DFT results

compound	space group	system	theory	remark	result	expt.
AlTi₂N₃	I4/mmm	-	r2SCAN	-	ρ 4.99 g/cm3; energy relative to competing phases 136 meV/atom; cohesive energy of the solid 6.26 eV per atom; total density of states (TDOS) at EF 0.27 per eV per atom	-
Hg₂Ta₂O₇	Imma	-	HSE06	-	computed band gap Eg 2.01 eV	Hg2Ta2O7 (Fd-3m): band gap = 1.8 eV (n-type electrode)
RbMgSbCl₆	F-43m	-	r2SCAN+rVV10, calibrated	-	¹²¹Sb isomer shift -10.86 mm/s	-
Sc₂BeZn	Fm-3m	-	linear response in PBEsol	-	electron-phonon mass enhancement parameter λ 0.40	-
WOBr₃	C2/m	-	r2SCAN+rVV10	-	magnetic moment 0.00 μB per atom	-
NiAs₂	Fm-3m	-	PBEsol	-	ΔEf -0.17 eV per atom	-
BaCN₂	Pnnm	-	r2SCAN	-	ΔEf -0.94 eV per atom	BaCN2 (phase not stated): formation enthalpy = -266.9 kJ/mol
Ga4SbAs2P	I-42m	-	r2SCAN	-	high-frequency dielectric constant ε∞ (r2SCAN) 12.17	-
LiVO₂	I4₁/amd	-	r2SCAN+U	-	highest magnetic moment on any atom 1.51 μB; magnetisation μ0M 0.00 T	-
CuAuThTe₃	Cmcm	-	r2SCAN+rVV10	-	cell volume per atom 26.6 Å^3/atom	-
SmRhO3	Pnma	-	r2SCAN	4f moments left out	magnetic moment 0.00 μB per atom	-
Li₅AlSe	P4/mmm	-	r2SCAN	-	ρ 1.89 g/cm3; energy relative to competing phases 78 meV/atom; cohesive energy of the solid 2.61 eV per atom; total density of states (TDOS) at EF 0.11 per eV per atom	-
Ga₂PSe	P-3m1	-	rev-vdW-DF2	-	magnetic moment 0.00 μB per atom	-
SnO	Cmce	-	r2SCAN+rVV10	-	ΔEf -1.27 eV per atom	SnO (P4/nmm): formation enthalpy = -68.4 kcal/mol (single crystal, 298 K)
In₂HSe₃Cl	Cm	element: Se	r2SCAN, initial state alone	-	average Se 3d5/2 binding energy in the initial-state approximation 52.76 eV; maximum Se 3d5/2 BE difference between sites (initial-state estimate) 1.50 eV	-
double perovskite Cs2NaScCl6	Fm-3m	-	r2SCAN+rVV10	-	ρ 3.22 g/cm3; energy relative to competing phases -29 meV/atom; cohesive energy of the solid 3.96 eV per atom	-
Ca2Rh3Ga	R-3m	-	PBEsol with the coupling to phonons	-	electronic specific heat coefficient γ 8.36 mJ/(mol K²)	-
RbSbSeS	Cc	-	r2SCAN+rVV10	-	energy relative to competing phases 21 meV/atom	-
TbPdCuP₂	I-4m2	-	a learned potential, at 300 K with vibrations, on a structure that the potential relaxed and DFT didn't	-	MLIP atomic volume at room temperature with phonon contributions 15.89 Å^3/atom	-
CaLa₂GeCl₄	R-3m	-	r2SCAN+rVV10 with independent particles and G0W0's gap, at long wavelengths	-	long-wavelength birefringence in the independent-particle approximation 0.321; independent-particle refractive index in the long-wavelength limit 2.69	-
Heusler LuPd₂In	Fm-3m	-	r2SCAN	-	magnetic moment 0.00 μB per atom	-
NaScAs₂O₇	C2	-	r2SCAN+rVV10	-	cell volume per atom 12.9 Å^3/atom	-
orthorhombic ZnGeN₂	Pna2₁	-	r2SCAN with independent particles and HSE06's gap, where absorption reaches 1 per μm	-	absorption onset (α = 1 μm⁻¹) 3.31 eV	-
Ca₂Pt₂Ga	Immm	-	r2SCAN	-	cell volume per atom 21.1 Å^3/atom	-